DFT results

## Mg₅FeS₆ [C2/m]
LDA results
total magnetic moment per atom: 0.33 μ_B/atom